1. Nb4C3N in Pm-3m: r2SCAN E$_{form}$ -0.80 eV per atom
2. CaMgAsCl in Pmm2: PBE E$_{form}$ -1.25 eV per atom
3. Au$_{3}$Ag$_{2}$Cu$_{2}$Sn$_{2}$ in P3m1: MS2 (remark: doubtful: it includes the strain energy of another functional's geometry) E$_{form}$ -0.04 eV per atom
4. ordered Hf$_{1.5}$Zr$_{1.5}$N$_{2}$ in C2/m: PET-OMAD-S (machine-learned potential) E$_{form}$ -1.63 eV per atom
5. Hf2Zr3N5 in I4/mmm: PBE (remark: doubtful: it includes the strain energy of another functional's geometry) E$_{form}$ -1.75 eV per atom
6. ordered Cd$_{0.5}$Hg$_{0.5}$Te in R3m: LDA (remark: doubtful: it includes the strain energy of another functional's geometry) E$_{form}$ -0.24 eV per atom
7. Ti$_{2}$CoCu in P4mm: PET-OMat-S (machine-learned potential) E$_{form}$ -0.16 eV per atom
8. CuMnP in P-62m: MACE-MPA-0 (machine-learned potential) (remark: doubtful: it relaxed to a cell whose proportions differ from the given one's by over 8%) E$_{form}$ -0.18 eV per atom
9. Sr$_{2}$YInSe$_{5}$ in Cmc2$_{1}$: LDA (remark: doubtful: it includes the strain energy of another functional's geometry) E$_{form}$ -1.73 eV per atom
10. BiSbSe$_{3}$ in Cc: revPBE (remark: doubtful: it includes the strain energy of another functional's geometry) E$_{form}$ -0.20 eV per atom
11. Mn$_{3}$Cu$_{3}$CdAl$_{5}$ in P4mm: MACE-MPA-0 (machine-learned potential) E$_{form}$ -0.18 eV per atom
12. SrNi$_{2}$Ge$_{2}$ in I4/mmm: PBE (remark: doubtful: it includes the strain energy of another functional's geometry) E$_{form}$ -0.49 eV per atom
13. Zr$_{4}$Hf$_{3}$N$_{7}$ in C2/m: PBEsol E$_{form}$ -1.98 eV per atom
14. BaHfO$_{2}$F$_{2}$ in R3m: PBEsol (remark: doubtful: it includes the strain energy of another functional's geometry) E$_{form}$ -3.47 eV per atom
15. ZrPt$_{3}$Si$_{3}$Ge in Pm: PBE E$_{form}$ -0.54 eV per atom
16. W$_{2}$Co$_{9}$Ni$_{12}$B$_{6}$ in Fm-3m: PBE E$_{form}$ -0.24 eV per atom
17. Mo$_{2}$As$_{3}$ in C2/m: PBEsol E$_{form}$ -0.32 eV per atom
18. H$_{4}$AlNF$_{4}$ in I4/mcm: LDA E$_{form}$ -2.26 eV per atom
19. ZnSnO2 in P4mm: PBE+D3(BJ) E$_{form}$ -1.11 eV per atom
20. Fe2Ni in I4/mmm, started as I4/mmm: WC E$_{form}$ -0.01 eV per atom
21. Y2CoTiO6 in Fm-3m: PBEsol E$_{form}$ -2.68 eV per atom
22. ordered Sn$_{0.5}$Ge$_{0.5}$ in P6$_{3}$mc: LAK (remark: doubtful: it includes the strain energy of another functional's geometry) E$_{form}$ 0.08 eV per atom
23. ordered PbZr$_{0.5}$Ti$_{0.5}$O$_{3}$ in P4/mmm: PBEsol E$_{form}$ -2.45 eV per atom
24. NbTaCSi in R3m: r2SCAN E$_{form}$ -0.42 eV per atom
25. ordered Mg$_{0.25}$Cd$_{0.25}$Zn$_{0.5}$Te in P3m1: PBE E$_{form}$ -0.54 eV per atom
26. HfWN$_{2}$ in P-6m2: LDA (remark: doubtful: it includes the strain energy of another functional's geometry) E$_{form}$ -1.23 eV per atom
27. Ag$_{3}$In$_{4}$Sn in Pm: PBE E$_{form}$ 0.03 eV per atom
28. Li$_{5}$AgO$_{2}$S in P4/mmm: PBEsol E$_{form}$ -1.41 eV per atom
29. HfTi3O8 in Immm: PBE E$_{form}$ -3.10 eV per atom
30. BaSr$_{2}$Ti$_{3}$O$_{9}$ in P4/mmm: MACE-MPA-0 (machine-learned potential) E$_{form}$ -3.27 eV per atom
31. Pb$_{3}$Si$_{3}$N$_{8}$ in R3: PET-OMat-S (machine-learned potential) E$_{form}$ 0.21 eV per atom
32. ordered CuIn$_{0.5}$Ga$_{0.5}$O$_{2}$ in P-3m1: PBE E$_{form}$ -1.14 eV per atom